DFT results

[r2SCAN] Mn at the Co site of the Σ5 (310) symmetric tilt grain boundary about [001] in fluorite CoSi2, 1.12 solute atoms per nm² (remark: a lower structure may exist): shortest Mn-Si distance = 2.38 Å, shortest Mn-Co distance = 2.51 Å, Bader charge of the Mn solute = 0.59 e, expansion normal to the boundary, relative to the clean one = 0.02 Å, magnetic moment of the Mn solute = 3.08 μB